PtCoOSe (R3m), (11-20) surface, 7.7 Å film
functional: DFT (PBE)
DOS near EF (about ±0.2 eV): 0.713 states/eV per atom

ordered In0.5Ga0.5Se (R3m, #160), freestanding sheet, 3 layers thick
functional: HSE06@PBE
remark: doubtful
electron affinity χ: 4.6 eV

gray tin (Sn), (001) facet, 8.3 Å slab, dangling bonds saturated with H
functional: DFT (PBE)
E_vac − E_VBM: 5.0 eV

AgCuAl2 (Imm2)
functional: PW91
volume per atom: 15 Å³/atom

CGeSi2 (P63mc, #186), substitutional phosphorus impurity at the carbon site, substituted fraction x = 1/8
functional: PET-OMAD-S (machine-learned potential)
ΔE_sub: -0.6 eV

GaAlSb2 (P3m1), (11-20) surface, 11.0 Å film
functional: DFT (PBE)
surface energy: 0.4 J/m^2

ordered Zr0.5Ti0.5VSi4 (C222, #21)
functional: r2SCAN meta-GGA
volume per atom: 14 Å³/atom

O4SiTi(100) surface (C2/m, #12), t_film = 13.3 Å
functional: DFT (PBEsol)
electron affinity χ: 4.3 eV

B1 InN, substitutional hafnium impurity at the indium site, substituted fraction x = 1/16
functional: DFT (PBEsol)
cell length a: 4.653 Å
mean distance between the dopant and its 6 nearest neighbours: 2.244 Å
ΔV/V (per-atom volumes): 0.834 %

MgO4SiZn (Imma, #74)
functional: DFT (PBEsol)
volume per atom: 10 Å³/atom

Li2O (Fm-3m, #225)
functional: DFT (PBE)
static εr: 8
observed: static permittivity 8.1 (single crystal, 298 K)

ordered PbS0.5Se0.5(11-20) surface (R-3m, #166), t_film = 6.4 Å
functional: DFT (PBEsol)
work function φ: 4.4 eV